{"compound": "Sc5SiSe4(100) slab", "space_group": "I4/m", "system": "film thickness 8.6 Å", "method": "DFT-HSE06", "remark": "doubtful: it includes the strain energy of another functional's geometry", "surface energy σ [J/m²]": 0.92}